Calculated properties

compound & theory & remark & formation energy referenced to solid Ru and gas-phase CH4 and H2 [eV] \\
\hline
Ru(CH3CH) adsorbed on Ru(10-15) & rev-vdW-DF2 & this method missed its lab check & 1.17 \\